Computed values

crystal, symmetry, system, functional, remark, result
the gas-phase dissociative electron attachment e⁻ + SiH3(NHtBu) → SiH2(NHtBu) + H⁻, -, -, CCSD(T)//ωB97X-D3(BJ), not checked against measurements, thermodynamic threshold (T = 0 K) 3.11 eV
SiMe2Cl2 adsorbed on amorphous Al2O3 with 7.2 OH per nm², -, "coverage 0.90 per nm², intact", r2SCAN+rVV10, "one small patch, and a learned potential made the glass; the surface is metastable, as it has a lower form; at best metastable, as a reacted form is lower in r2SCAN+rVV10", sum of the net atomic Bader charges over the adsorbate 0.00 e; change in vacuum level on adsorption -0.24 eV
the gas-phase silylation NbI5 + SiH4 → Nb(SiH3)I4 + HI, -, -, ωB97X-D3(BJ), -, S(TS) − S(separated reactants) at 298 K and 1 bar on the singlet spin surface -152.9 J/(mol K); change in zero-point energy on going from the free reactants to the singlet transition state 1.0 kJ/mol
one arsenic atom incorporated on the ruthenium sublattice of RuAl at 1.3 Å below the aluminum-terminated (100) face, -, -, rev-vdW-DF2, "this method missed its lab check on pure metals; metastable, as the impurity lies over 1 eV lower away from the site", "reaction energy of As-for-Ru substitution by AsH3 gas, with 3/2 H2(g) and solid Ru as by-products 1.07 eV; segregation energy E_seg with respect to the same type of site at a depth of 4.3 Å (negative if this site is favoured) 0.73 eV"
amorphous-phase InGaZnO4, -, "Ga atom (bonded to 4 O at 1.84 to 1.87 Å), quenched, defect-free, sample ID 1", r2SCAN with semicore states, such values missed their lab check; a learned potential made the glass, gallium-71 quadrupolar coupling C_Q -9.0 MHz
a-HfO2 with a surface OH coverage of 6.7 per nm², -, "reaction [C6H6N]* + MoO2Cl2 → Cl* + [C6H6N]MoO2Cl at a full inhibitor layer of aniline (bound by aniline + OH* → C6H6N* + H2O; 4.2 per nm²), surface cell area 1.19 nm²", optB88-vdW//r2SCAN+rVV10, not checked against measurements; in the adsorbed product the ligand only bridges to the surface; one patch of a glass that a learned potential made, ΔE_rxn (separated reactants → adsorbed products) 0.03 eV
gaseous PdMe2, -, name: dimethylpalladium, ωB97M-V//ωB97X-D3(BJ), not checked against measurements; spin-contaminated, vertical detachment energy (VDE) of the anion 2.47 eV
In substituting for Se in free-standing monolayer InSe, -, -, hybrid DFT (HSE06), the defect holds the carrier little better than the perfect sheet does; the same atoms are lower as another defect; such values missed their lab check, ε(2+/1+) − Ev -0.11 eV; Ec − ε(2+/1+) 2.38 eV; charge-state transition energy E(+2/+1) on the absolute vacuum scale -6.54 eV
bare Ru(0001), -, "trichloro(cyclopentadienyl)hafnium adsorbed on a full inhibitor layer of acetic acid (bound by AcOH → C2H3O2* + ½ H2; 7.6 per nm²), less one molecule per cell,, 1.57 nm² cell, gas at 10 Pa", transition-state theory on r2SCAN+rVV10, not checked against measurements; with estimated vibrations, "common logarithm of the fraction of sites occupied by the intact molecule at equilibrium at 250 °C, disregarding reactions -10.5"
gas-phase dissociation MoCl5(NCO)⁺ (rearranged) → MoCl5 + NCO⁺, -, -, ωB97M-V//ωB97X-D3(BJ), not checked against measurements; far from the other functionals, ΔE_diss(0 K) 4.19 eV
amorphous Si3N4 with 4.3 NH2 and 4.3 NH per nm², -, "reaction APTES → C9H22NO3Si* + H* (by N-H scission, opening one of the surface's Si-N bonds; APTES = (3-aminopropyl)triethoxysilane), 1.16 nm² cell, gas at 10 Pa", transition-state theory on ωB97M-V//r2SCAN+rVV10, r2SCAN+rVV10 missed its lab check on sticking probabilities; crowded by its periodic images; its edge-sharing tetrahedra may be unusually reactive; one patch of a glass that a learned potential made; the slab has a lower form, "Arrhenius activation energy of the reaction from the adsorbed state at 250 °C 1.39 eV; log10 of the rate constant from the adsorbed state in s⁻¹ at 250 °C 0.5; log10 of the reverse rate constant in s⁻¹ at 250 °C 0.9; log10 of the forward rate per site in s⁻¹ at 250 °C, ignoring the reverse reaction -3.4"
La-doped wurtzite Al0.67Sc0.33N with La on 12.5% of cation sites, -, "no applied stress, one SQS realization with cell contents Al26Sc16La6N48", r2SCAN+rVV10, this method missed its lab check, εxx^∞ (x ⊥ c) 5.63; ε∞ (E ∥ c) 5.78
chlorine interstitial (Cl_i) in amorphous In-Zn oxide with In:Zn = 1:2, -, "at a site where it rests at charge -1 as a chloride ion, with Cl bonded to Zn at 2.60 Å, In at 2.64 Å, Zn at 2.69 Å, Zn at 2.77 Å, Fermi level at the conduction band minimum, against ½Cl2", hybrid DFT (HSE06), a learned potential made the glass; not checked against measurements; one site in one model, "E_form, charge state -1 -0.57 eV"
"HfO2, polar orthorhombic Pca21 structure, O sublattice 4.69% vacant with no charge compensation", -, "Hf32O61 supercell, zero stress", DFT (LDA), not checked against measurements, "Hill bulk modulus, BH 218 GPa; arithmetic mean of the Voigt and Reuss shear moduli 115 GPa"
interstitial Ge in amorphous SiO2, -, "charge state +2, averaged over the lowest-energy site in each cell", DFT (r2SCAN), this method missed its lab check; a learned potential made the glass, NN distance around Ge 1.82 Å
"In-Ga-Zn oxide (amorphous, 4:1:1 metal atomic ratio)", -, "O atom (bonded to 4 In; 3.46 Å from the defect) at interstitial H (charge -1; as a hydroxyl; nearest metals Ga at 2.4 Å, In at 2.6 Å, In at 2.7 Å, In at 2.8 Å and In at 3.2 Å)", LAK on r2SCAN geometries, "such values missed their lab check; a learned potential made the glass; metals trap two of the electrons, and in HSE06 such forms are almost never as stable as charge +1; includes a lasting rearrangement of the glass", oxygen-17 quadrupolar coupling C_Q -1.13 MHz
the gas-phase reaction SiI3CH3 → SiI2CH3 + I, -, -, RPBE//PBE0-D3(BJ), -, ΔH_rxn at 298 K 247.2 kJ/mol
wurtzite AlN with Hf on 4.17% of the cation sites and C on 4.17% of the anion sites, -, "single-domain, fully relaxed Al46Hf2C2N46 supercell, one special quasi-random structure", DFT-PBEsol, not checked against measurements, elastic tensor component C11 364 GPa; elastic tensor component C12 142 GPa; elastic tensor component C13 109 GPa; elastic tensor component C33 324 GPa; elastic tensor component C44 111 GPa
amorphous WO3 with 4.1 OH/nm² (model of the native oxide on W), -, "reaction MoO2Cl2 → MoO2Cl* + Cl*, surface cell area 1.46 nm²", ωB97M-V//r2SCAN+rVV10, not checked against measurements; one patch of a glass that a learned potential made, ΔE_rxn (separated reactants → adsorbed products) -0.52 eV
tantalum vacancy defect in the amorphous phase of Ir45Ta55, -, "sample mean, one value per site", DFT (r2SCAN), not checked against measurements; a learned potential made the glass; only 2 sites gave a value; sites were chosen for an easy hop of the host's atom, E_form with bulk Ta as the reference 2.12 eV
bare TiN(100), -, "reaction Mo(PhEt)2 → Mo(PhEt)* + PhEt* (Mo(PhEt)2 = bis(ethylbenzene)molybdenum) at a full inhibitor layer of pyridine (bound by pyridine → C5H4N* + ½ H2; 4.5 per nm²), 1.78 nm² cell, gas at 10 Pa", transition-state theory on rev-vdW-DF2//r2SCAN+rVV10, "not checked against measurements; from a constrained structure, not a true saddle; its electronic state is in doubt; with estimated vibrations", log10 of the rate constant from the adsorbed state in s⁻¹ at 250 °C -69.6
interstitial O in amorphous Ga-Zn oxide (Ga:Zn = 1:2), -, "at a site where it rests at charge 0 as a peroxide ion, with O bonded to Ga at 1.90 Å, Zn at 2.08 Å, and O bonded to Zn at 1.92 Å, Zn at 1.98 Å", HSE06 (relaxed in HSE06), "a learned potential made the glass; not checked against measurements, and a related check on crystals missed; one site in one model; a lower form of another sort isn't counted", effective Hubbard correlation energy U of the defect -1.08 eV
cubic Pt (platinum), "Fm-3m, No. 225", "mode I cleavage on (110), interlayer spacing 1.39 Å at the cleavage plane", DFT (r2SCAN), "a lower, probably false magnetic state was set aside", unrelaxed E_sep (opening δ = 1.4 Å) 3.098 J m-2; unrelaxed E_sep (opening δ = 1.9 Å) 3.771 J m-2; unrelaxed E_sep (opening δ = 2.6 Å) 4.230 J m-2; unrelaxed E_sep (opening δ = 3.6 Å) 4.458 J m-2; decohesion energy for complete rigid separation 4.514 J m-2
"heavily phosphorus-doped Si3Ge (P-4m2, doping concentration 1.9 × 10²⁰ cm⁻³, 1.56% of the Ge sublattice)", -, "ordered alloy, periodically repeated neutral dopants, lattice constants fixed at the undoped r2SCAN values, no SOC", DFT (r2SCAN), the same calculation in HSE06 missed its lab check, optical mass m_opt of the unperturbed host bands filled to the same electron concentration 0.450 m_0; bare plasma frequency ωp of the pristine host under rigid-band n-type doping to the same carrier density 0.759 eV
hexagonal MoC (molybdenum monocarbide), "P-6m2, No. 187", 1/3[2-1-10](01-10) slip, RPBE on r2SCAN geometries, not checked against measurements, unstable SFE with out-of-plane relaxation only 3879 mJ/m²
amorphous In-Ga-Zn oxide (In:Ga:Zn = 2:2:1), -, "In atom (bonded to 6 O at 2.09 to 2.27 Å), defect-free, quenched sample 5", LAK on r2SCAN geometries, "such values missed their lab check, which had only other elements; a learned potential made the glass", quadrupole coupling constant C_Q of ¹¹⁵In 154 MHz
dissociation of MoCl2Br2 into MoClBr2 and Cl in the gas phase, -, -, r2SCAN-D4//ωB97X-D3(BJ), not checked against measurements, bond dissociation energy at 0 K 3.69 eV
Mg-for-Ta substitution in amorphous Ru50Ta50, -, "sample mean, one value per site", DFT (r2SCAN), a learned potential made the glass, Bader charge of Mg 1.58 e; Bader volume of Mg 5.3 Å^3; magnetic moment per Mg atom 0.0 μ_B; NN distance around Mg 2.70 Å
α-AlF3(01-12) at its fivefold site, -, "ligand transfer F* + GaCl3 → Cl* + GaFCl2, which hands Cl to a top Al atom (originally bonded to 5 F), 1.92 nm² cell", RPBE//r2SCAN+rVV10, r2SCAN+rVV10 missed its lab check on barriers; no saddle was found; the ligand ends on another atom, energy barrier from the adsorbed state 0.87 eV
wurtzite AlN, P63mc, "W on Al's site, charge +3, no free-carrier scattering, 1e20 defects/cm³, 300 K, relaxation-time approximation", PBEsol (partly with r2SCAN force constants) + T-matrix and Boltzmann transport, the same calculation in r2SCAN missed its lab check on dopants that give free carriers; the defect's scattering is probably a little low, frequency up to which the spectral thermal conductivity integrates to 50% of κ_lat 5.8 THz; MFP at the 50% point of the phonon thermal conductivity accumulation function 35 nm
a shorted capacitor of polar (Pca21) Hf0.5Zr0.5O2 (111) between Ru(0001) electrodes, -, "6 cation planes thick, ordered alloy, hcp Ru strained to fit the film, abrupt single-domain model, polarization counted from cubic fluorite, with 1 O added for each outermost cation at its top interface, polarized toward the top interface", r2SCAN+rVV10, not checked against measurements, "shift in the top-electrode electron injection barrier, referenced to the stoichiometric interface 0.62 eV"
"In-Ga-Zn oxide (amorphous, 5:1:3 metal atomic ratio)", -, "O atom (bonded to 3 In and 1 Zn; 2.73 Å from the defect) at an O vacancy holding two H (charge +2; as one H on metal and a hydroxyl; the missing O was bonded to 3 In and 1 Zn; nearest metals In at 2.1 Å, In at 2.1 Å, In at 2.6 Å, Zn at 2.7 Å and In at 3.6 Å)", DFT (r2SCAN), such values missed their lab check; a learned potential made the glass; includes a lasting rearrangement of the glass, oxygen-17 quadrupolar coupling C_Q 3.61 MHz; asymmetry ηQ of the quadrupole coupling tensor 0.70